Calculated properties

At the r2SCAN+rVV10 level, Zn(0001) on TiSi2(010) (C49 structure) shows a metal–substrate work of adhesion W$_a$ (not exceeding 2σ_metal) of 1.37 J/m2.
According to r2SCAN+rVV10, the platinum(111)/Al-ended Ti$_2$AlN(0001) interface (remark: this method failed its lab check) has a metal–substrate work of adhesion W$_a$ (not exceeding 2σ_metal) of 3.34 J/m2.
According to r2SCAN+rVV10, the gold(111)/V-ended vanadium diboride (0001) interface has a metal–substrate work of adhesion W$_a$ (not exceeding 2σ_metal) of 2.68 J/m2.
According to r2SCAN+rVV10, the antimony(0001)/palladium monosilicide (011) interface has a metal–substrate work of adhesion W$_a$ (not exceeding 2σ_metal) of 0.43 J/m2.
At the r2SCAN+rVV10 level, the cadmium(0001)/B-ended dimolybdenum boride (001) interface shows a metal–substrate work of adhesion W$_a$ (not exceeding 2σ_metal) of 1.01 J/m2.
At the r2SCAN+rVV10 level, the bismuth(0001)/Hf-ended hafnium diboride (0001) interface shows a metal–substrate work of adhesion W$_a$ (not exceeding 2σ_metal) of 0.46 J/m2 and a Young–Dupré contact angle of 0 deg.
At the r2SCAN+rVV10 level, the zinc(0001)/hafnium disilicide (101) interface shows a metal–substrate work of adhesion W$_a$ (not exceeding 2σ_metal) of 1.39 J/m2.
At the r2SCAN+rVV10 level, Bi(0001) on W-ended WC(0001) (tungsten carbide structure) shows a metal–substrate work of adhesion W$_a$ (not exceeding 2σ_metal) of 0.54 J/m2.
At the r2SCAN+rVV10 level, Bi(0001) on Ta2C(0001) (anti-CdI2 structure) shows a metal–substrate work of adhesion W$_a$ (not exceeding 2σ_metal) of 0.71 J/m2.
At the r2SCAN+rVV10 level, the cadmium(0001)/Nb-ended Nb$_2$AlC(0001) interface shows a metal–substrate work of adhesion W$_a$ (not exceeding 2σ_metal) of 1.03 J/m2 and a Young–Dupré contact angle of 0 deg.
At the r2SCAN+rVV10 level, the bismuth(0001)/nickel disilicide (111) interface shows a metal–substrate work of adhesion W$_a$ (not exceeding 2σ_metal) of 0.48 J/m2.
At the r2SCAN+rVV10 level, the cadmium(0001)/W-ended ditungsten boride (001) interface shows a metal–substrate work of adhesion W$_a$ (not exceeding 2σ_metal) of 1.03 J/m2.
At the r2SCAN+rVV10 level, the gold(111)/titanium monosilicide (001) interface shows a metal–substrate work of adhesion W$_a$ (not exceeding 2σ_metal) of 2.04 J/m2.
According to r2SCAN+rVV10, the bismuth(0001)/SnO2-ended barium stannate (001) interface (remark: this method failed a lab check: a work of adhesion's change between two substrates) has a metal–substrate work of adhesion W$_a$ (not exceeding 2σ_metal) of 0.73 J/m2.